Simulation summary

When the (10-14) face of Li2Pr2Cu15 (R-3m) is calculated with r2SCAN, the surface energy per unit area is 1.38 J/m2. When YAlN2 (Pna21) is calculated with HSE06, the calculated direct band gap is 3.61 eV, the density is 4.38 g cm⁻³ and the energy relative to the most stable decomposition products is 181 meV/atom. When HfTe5 (Cmcm) is calculated with r2SCAN+rVV10, the density is 6.72 g cm⁻³, the energy relative to the most stable decomposition products is -13 meV/atom, the E_coh per atom is 3.70 eV/atom and the total density of states (TDOS) at EF is 0.04 per eV per atom. In the lab, HfTe5 (Cmcm) shows a density of 6.858 g/cm³ (X-ray lattice constants). We ran r2SCAN+rVV10 with the gap of HSE06, with independent particles on HgZn2S3 (Cmc21) and found that its largest principal value of the long-wavelength refractive index n∞ is 2.44 and its E0 (Wemple-DiDomenico model) is 5.8 eV. When Ho2CCl2 (P-3m1) is calculated with BSE on r2SCAN, the linear dichroism at the Cl 1s absorption edge is 0.05 Mb and the BSE core-exciton binding energy of the first Cl K-edge peak is -3.2 eV. When Li3InGe (R3m) is calculated with r2SCAN+rVV10, the plasma frequency along the a axis is 3.16 eV, the plasma frequency along the b axis is 3.16 eV, the c-axis plasma energy ħω_p is 2.38 eV and the maximum plasma frequency over all directions is 3.16 eV. We ran PBEsol on MgCoZn (Imma) and found that its average phonon-limited current spin polarization is 57 %, its phonon-limited current spin polarization P, maximized over direction is 61 %, its abs(mean current spin polarization), e–ph scattering only is 57 % and its lowest principal resistivity ρ_min at 300 K (phonon scattering only) is 8.16 micro-ohm cm. We ran PBEsol, with HSE06's band energies on Cd3Te2S (Imm2) (carriers: holes) and found that its hole weighted mobility μw (mobility × DOS mass^(3/2)) is 36 cm²/Vs, its τm (holes) is 24 fs, its magnitude of the Seebeck coefficient at a hole concentration of 10¹⁸ cm⁻³ in that model is 400 uV/K and its hole density-of-states effective mass (HSE06 bands) is 0.50 m0.